formula & space group & case & theory & remark & emission width at 300 K (hole capture at charge -1) [eV] \\
\hline
Zn4SeS3 & R3m & Se on Zn's site, site 3a at 0 0 0.5 & r2SCAN with HSE06 band edges & further charges may be stable & 0.54 \\